Simulation summary

We ran PBE0-D3(BJ)//ωB97X-D3(BJ) on gas-phase protolytic ligand exchange between In(CH3)3 and (CH3)2NNH2 forming In(CH3N(CH3)NH)(CH3)2 and CH4 (remark: the same calculation in ωB97M-V missed its lab check on activation energies) and found that its enthalpy of the singlet transition state relative to the separated reactants at 298 K is 51.0 kJ/mol.

We ran harmonic transition-state theory on r²SCAN+rVV10//rev-vdW-DF2 on the reaction Mo((CH3)3CN)2(N(CH3)2)2* → Mo((CH3)3CN)(N(CH3)2)2* + (CH3)3CN* on Mo/Si-terminated tetragonal MoSi2(110) (remark: the same calculation in rev-vdW-DF2 missed its lab check on barriers) and found that its log10 of the rate constant of the forward reaction in s⁻¹ at 200 °C is 7.7, its log10 of the rate constant of the forward reaction in s⁻¹ at 300 °C is 8.5, its log10 of the rate constant of the forward reaction in s⁻¹ at 400 °C is 9.1, its 300 °C reverse rate constant per site at unit coverages, log10(k/s⁻¹) is -10.9 and its log10 γ at 300 °C, γ = reaction probability per gas-surface collision is 0.0.

When the band of the O-H stretch of weakly hydrogen-bonded OH bonded to Si (the highest in wavenumber of 3 such; 2 modes per cell) at the reacting site after the step Hf-O-H* + ZrCl4 → Hf-O-ZrCl3* + HCl (earlier: HfCl4 binds at O-H and loses Cl as HCl, then H2O replaces the grafted group's Cl with OH, releasing HCl (three times)) on Q³ α-cristobalite SiO2(101) surface (4.9 SiOH nm⁻²) (1.6 nm² per periodic cell) is calculated with PBEsol (remark: not checked against measurements; the product may have lower forms), the IR intensity per cell with the field normal to the surface is 21 km/mol.

When CH3CH(CH3)OH* → CH3C(CH3)OH* + H* on Ru(0001) already carrying 5.9 × 10¹⁴ CH3/cm² (slab cell with a surface area of 1.02 nm²) is calculated with harmonic transition-state theory on RPBE//rev-vdW-DF2 (remark: may be too fast, as any rise to the separated fragments isn't counted), the log10 γ (reaction probability per gas-phase collision with the surface, no blocking by the layer, 300 °C) is -22.6.

When an ordered monolayer of the alkene C6H12 (C-H* + R-CH=CH2 → C-CH2CH2R*, R = butyl) on H-covered diamond(111) with one H per top C site is calculated with optB88-vdW on rev-vdW-DF2 geometries (remark: this kind of calculation missed its lab check), the SAM packing density with the lowest energy per adsorbate (3.65 vs 4.56 vs 5.21) is 4.56 molecules/nm².

We ran DD-PBE0 on HSE06 geometries on gallium-site beryllium (Be_{Ga}) in beta-gallium sesquioxide [C2/m] (charge 0, spin 1/2, on the Ga site with 4 O at a mean 1.84 Å, about Cs symmetry, nucleus: O with 1 Be at 1.98 Å and 2 Ga at 2.09 Å, with the most spin) and found that its isotropic hyperfine parameter a for ¹⁷O is -52.9 MHz, its anisotropic ¹⁷O hyperfine coupling constant b (A∥ = a + 2b) is -134 MHz, its ¹⁷O quadrupole coupling constant is -14.4 MHz and its Voronoi spin population of the atom is 0.925 electrons.

We ran rev-vdW-DF2//r²SCAN+rVV10 on the ligand transfer F* + Ga(NMe2)3 → NMe2* + GaF(NMe2)2, which hands NMe2 to the added Al atom (originally bonded to 5 F) on α-AlF3(01-12) with one added AlF3 unit (1.92 nm² cell) (remark: r2SCAN+rVV10 missed its lab check on barriers; a higher saddle may lie on the way; the saddle may be that of another motion) and found that its forward activation barrier starting from the adsorbed reactant is 1.41 eV, its energy of the transition state relative to the isolated reactants is -0.55 eV and its Ea,rev (from the adsorbed products) is 1.42 eV.

We ran r²SCAN+rVV10 on the etch step *AsH + HF(g) → F (on 1 Ga) + *AsH-H (HF splitting its H-F bond; once the site has reacted with 1 HF) on bare GaAs(110) (1.35 nm² cell) (remark: not checked against measurements) and found that its E(TS) − E(adsorbed reactants) is 1.31 eV, its E(TS) − E(separated reactants) is 0.34 eV and its reverse barrier height is 0.41 eV.

We ran PBEsol on Zn diffusion along the coincidence interface of Rh(111) with Ti-terminated TiN(111) (matched at 16:13 surface cells, rotated by 13.9°, TiN strained by -0.4% and -0.4%) (remark: the same calculation in r2SCAN missed its lab check; an idealized interface; metastable, as the host can rebuild around the defect) and found that its segregation energy, E_seg, with respect to the most stable bulk site in Rh (negative for attraction) is -0.16 eV.

We ran r²SCAN on r²SCAN+rVV10 geometries on a surface F atom (bonded to 2 Hf; 1.6 Å below the adsorbate-free surface's top heavy atom) beside reacted F2 (split into 2 × F (on Hf)) on amorphous HfO2 surface at a coverage of 6.7 F atoms per nm² (coverage 0.84 × 10¹⁴ cm⁻²) (remark: one small patch, and a learned potential made the glass; the surface is metastable, as it has a lower form; other products may be lower) and found that its net Bader charge of the fluorine atom in the ground state is -0.74 e and its net Bader charge of the core-ionized fluorine atom, core-hole charge included is 0.00 e.

We ran ωB97X-D3(BJ) on RuF5 + HBr → RuBrF4 + HF (gas-phase protonolysis) and found that its ΔS≠ at 298 K and 1 bar, quartet spin surface, from separated reactants is -148.6 J/(mol K) and its ZPE(TS) − ZPE(reactants), quartet path, reactants at infinite separation is 1.3 kJ/mol.

When a surface Cl atom (bonded to Al; accepting an H bond from O; 0.2 Å below the adsorbate-free surface's top heavy atom) beside the adsorbed product of the step O-H* + SiH(NMe2)3 → O-SiH(NMe2)2* + HNMe2 on chlorinated α-Al2O3(0001), with 5.1 terminal Cl and 5.1 bridging OH per nm² (coverage 0.73 × 10¹⁴ cm⁻²) is calculated with PBEsol ΔSCF on r²SCAN+rVV10 geometries (remark: its lab check passed, but had no case like this; the product may have lower forms), the BE(Cl 2p3/2) relative to E_vac of the surface prior to adsorption (single-line experimental calibration) is 205.19 eV.

We ran r²SCAN+rVV10 on Be/Ti co-doped zinc-blende AlN (12.5% Be and 12.5% Ti, as fractions of cation sites) (zero pressure, one Al36Be6Ti6N48 SQS) and found that its unit-cell volume per cation site is 20.62 Å^3.

We ran RPBE on rescaled r²SCAN geometries on C at a vacancy trap on the Al sublattice of AlN2Ti [I4_1/amd] (C with 1 N in its coordination shell, host N pushed out of the lattice sites) (remark: not checked against measurements; a site further from the vacancy may bind it more; the lone vacancy reconstructs, with one Ti atom moved from its own site to a site of Al) and found that its binding energy of interstitial carbon to the vacancy excluding ZPE (positive for attraction) is -0.06 eV and its vacancy trap binding energy for the carbon interstitial (attraction positive, r2SCAN ZPVE included) is -0.05 eV.

We ran r²SCAN molecular dynamics on one impact of a neutral 15 eV Ar atom on Cl-covered Si0.5Ge0.5(100)(2×1) (two Cl per dimer, one on each atom) (polar angle 0°, aim 0.1 Å from highest Si, trajectory clearing Cl at 1.9 Å above the top by 0.64 Å and Si at the top by 0.10 Å, T_slab = 0 K) (remark: not checked against measurements; a longer run might end differently; one trajectory, not a mean) and found that its number of the slab's bonds left broken between the atoms that remain, after relaxing is 4 and its number of bonds newly made in the slab between the atoms left, after relaxation is 3.

When an interstitial oxygen atom (O_{i}) in zinc blende boron monophosphide (neutral charge state) is calculated with r²SCAN + T-matrix (remark: not checked against measurements; rough, as an atom is too loosely held to be harmonic), the lowest resonant phonon-scattering frequency, sharp or broad, from the scattering phase shifts is 1.6 THz.

When the reaction Al(iPr-amd)I* → Al(iPr-amd)* + I* on Al-terminated NiAl(100) (iPr-amd: N,N'-diisopropylacetamidinate) is calculated with harmonic transition-state theory on RPBE//rev-vdW-DF2 (remark: the barrier may be far too high, as the top wasn't joined to the reactant; no saddle, as the path falls straight to the products), the log10 of the rate constant of the forward reaction in s⁻¹ at 200 °C is 8.6, the log10 of the rate constant of the forward reaction in s⁻¹ at 300 °C is 9.3, the log10 of the rate constant of the forward reaction in s⁻¹ at 400 °C is 9.8 and the 300 °C reverse rate constant per site at unit coverages, log10(k/s⁻¹) is 7.6.

When vacancy-mediated diffusion of substitutional Ag paired with a vacancy on the Ru sublattice along the Σ3 (112)[1-10] symmetric tilt boundary of CsCl-type RuAl is calculated with RPBE (remark: not checked against measurements; a path might leave an antisite behind), the activation energy for migration along [11-1] is 3.00 eV, the lowest-direction migration energy relative to bulk is 0.27 eV and the migration barrier in the easiest direction minus the bulk's, plus the segregation energy is -0.42 eV.

We ran r²SCAN+rVV10//rev-vdW-DF2 on HCOOH on acac-precovered Ir(111) (1.9 acac/nm²) (1.61 nm² cell, acac: acetylacetonate) (remark: the same calculation in rev-vdW-DF2 missed its lab check on clean surfaces) and found that its binding energy to the surface (negative if bound) is -0.96 eV.

When wurtzite AlN with Zn on 16.7% of the cation sites and Zr on 16.7% of the cation sites ((0001) film at -1% biaxial strain, one quasi-random Al32Zn8Zr8N48 cell, lowest unconstrained path found for polarization reversal in 48 formula units) is calculated with HSE06 on r²SCAN+rVV10 geometries (remark: not checked against measurements), the polarization switching barrier is 70.8 meV per formula unit.

We ran r²SCAN+rVV10//rev-vdW-DF2 on the reaction SiHCl3* → SiHCl2* + Cl* on Si-terminated IrSi(011) (axes b < a < c) precovered with 19.1 Ir per nm² (1.57 nm² cell) (remark: the same calculation in rev-vdW-DF2 missed its lab check on clean surfaces' barriers; the surface itself rearranges; it may split as it lands; the saddle is mainly another motion than the bond's breaking) and found that its activation energy (Ea) relative to the adsorbed reactant state is 0.15 eV.

We ran HSE06 on r²SCAN geometries on an O atom (bonded to 1 In, 1 Ga and 1 Zn; 1.75 Å from the defect) at interstitial H (charge -1; as a hydroxyl; nearest metals Zn at 2.5 Å, Ga at 2.7 Å, In at 2.7 Å, Zn at 2.7 Å and In at 2.9 Å) in amorphous In-Ga-Zn oxide (In:Ga:Zn = 3:1:1) (remark: such values missed their lab check; a learned potential made the glass; it may ionize in a larger cell; metals trap two of the electrons, and in HSE06 such forms are almost never as stable as charge +1) and found that its NQCC C_Q for ¹⁷O is 3.94 MHz.

We ran r2SCAN on N on O's site next to P on Si's site in HfSiO4 [I41/amd] (charge -2) (remark: such values missed their lab check) and found that its O 1s ΔBE (initial state, defective minus perfect crystal, 2-atom average at 1.9 Å from the defect center) is -0.35 eV, its initial-state O 1s core-level shift ΔEB with respect to the perfect crystal for the atom at 2.3 Å from the defect centre is -2.52 eV, its initial-state Si 2p core-level shift ΔEB with respect to the perfect crystal for the atom at 2.9 Å from the defect centre is -0.77 eV, its O 1s ΔBE (initial state, defective minus perfect crystal, 2-atom average at 3.1 Å from the defect center) is -0.95 eV, its initial-state O 1s BE shift vs. pristine bulk (one atom at 3.3 Å from the defect center, lower-valued of 2 distinct environments there) is -0.82 eV and its initial-state O 1s core-level binding energy shift relative to the pristine crystal, averaged over 2 atoms at 3.3 Å from the defect center (higher value of 2 inequivalent site types at that distance) is -0.69 eV.

We ran r²SCAN on r²SCAN+rVV10 geometries on the reaction Si-O + HF → Si-F + H-O of one molecule with one Si-O bond in amorphous phase of Na2Si2O5 (at a typical Si–O–Si linkage of 162°, breaking bond 1.61 Å, target Si bonded to 4 O, leaving O to 2 Si) (remark: barely checked against measurements; a learned potential made the glass; other bonds change too; probably about 0.2 eV too low, to judge by coupled cluster on molecules; the search is unsure in glasses with a metal; includes the molecule's move from another atom, where it may react more easily; leaves out any barrier to the bond's final parting; a higher saddle may lie on the way) and found that its Ea (from the molecule's lowest state next to the bond) is 0.98 eV.

We ran harmonic transition-state theory on RPBE//rev-vdW-DF2 on the reaction Rh(cod)(Cp)* → Rh(cyclo[CH2CH2CHCHCH2CHCHCH])(Cp)* + H* on Rh(111) precovered with 7.6 CO per nm² (1.57 nm² cell, cod: 1,5-cyclooctadiene) (remark: the barrier may be too high, as the path starts above the reactants' lowest state; any barrier to entering the layer is left out; may be too fast, as any rise to the separated fragments isn't counted) and found that its log10 γ (reaction probability per gas-phase collision with the surface, no blocking by the layer, 300 °C) is -11.7.

When a surface Ta atom (bonded to 5 N, and to C of the adsorbate; 0.6 Å below the adsorbate-free surface's top heavy atom) beside intact adsorbed AlMe2Cl on bare cubic TaN(100), distorted (coverage 0.65 per nm²) is calculated with PBEsol ΔSCF on r²SCAN+rVV10 geometries (remark: its lab check passed, but had no case like this; the thin slab distorts; the surface is metastable, as it has a lower form; the slab is probably too thin, so it may be 0.4 eV off), the ΔBE(Ta 4f7/2) vs. the substrate peak is -0.17 eV.

When H elimination from AlH3(N(CH3)3)* on Mo(110) precovered by 8.0 Cl/nm², yielding AlH2(N(CH3)3)* + H* (slab cell with a surface area of 1.12 nm²) is calculated with harmonic transition-state theory on RPBE//rev-vdW-DF2 (remark: the barrier may be too high, as the path starts above the reactants' lowest state; the saddle has no imaginary mode on a rigid slab; the layer rearranges into a higher form than its reference, and a lower one may exist; may be too fast, as any rise to the separated fragments isn't counted), the log10 γ (reaction probability per gas-phase collision with the surface, no blocking by the layer, 300 °C) is -7.3.

When the aqueous cleavage of the Si-N bond of Si(NH2)3-N(SiH3)2 (a cluster model of silicon nitride) by H2O2 with its O-O bond intact (extra explicit waters: 3, etchant: 1 M, mechanism: associative) is calculated with LC-ωPBE-D3(BJ)/SMD//B3LYP-D4 (remark: this method missed its lab check; probably overstates the barrier, as another protonated group would leave first; rough, as its top isn't a saddle; ωB97M-V's Si-N barriers are far below those from measured etch rates), the Gibbs free energy barrier at 25 °C (largest rise from the reactants or any preceding minimum, including off-path minima) is 84.6 kJ/mol and the log10 of the per-bond transition state theory rate in s⁻¹ at 25 °C in 1 M etchant is -2.0.

We ran r²SCAN ΔSCF on r²SCAN+rVV10 geometries on an N atom (bonded to H and 2 Si, and to Ge of the surface) of intact adsorbed SiMe3(NHSiMe3) on clean (100) surface of germanium with p(2×2) ordering of buckled dimers (coverage 0.78 × 10¹⁴ cm⁻²) (remark: its lab check passed, but had no case like this) and found that its BE(N 1s) relative to E_vac of the surface prior to adsorption (single-line experimental calibration) is 403.79 eV.

When cleavage of SiH2I2* into SiH2I* + I* on a NiSi2(111) slab terminated by Si and pre-covered by 1.7 PF3 per nm² (slab cell with a surface area of 1.15 nm²) is calculated with optB88-vdW//rev-vdW-DF2 (remark: the same calculation in rev-vdW-DF2 missed its lab check on clean surfaces' barriers; any barrier to entering the layer is left out; only an estimate, as no saddle converged), the apparent activation energy relative to the gas-phase reactant is -0.61 eV.

When the gas-phase dissociative electron attachment e⁻ + NbPhF4 → NbPhF3⁻ + F is calculated with r²SCAN-D4//ωB97X-D3(BJ) (remark: not checked against measurements; a ground state's spin is unsure), the 0 K thermochemical limit for the reaction is 4.32 eV.

We ran r2SCAN on an O atom (bonded to 2 In and 2 Zn; 2.58 Å from the defect) at an O vacancy with one H 2.3 Å away (charge -1; as H on metal; the missing O was bonded to 1 Ga and 3 Zn; the metals nearest to the vacant site are Ga at 1.5 Å, Zn at 1.7 Å, Zn at 1.7 Å, Zn at 2.6 Å and In at 3.4 Å) in amorphous In-Ga-Zn-O (In:Ga:Zn = 1:3:6) (remark: such values missed their lab check; a learned potential made the glass; metals trap two of the electrons, and in HSE06 such forms are almost never as stable as charge +1) and found that its NQCC C_Q for ¹⁷O is -1.53 MHz and its asymmetry ηQ of the quadrupole coupling tensor is 0.36.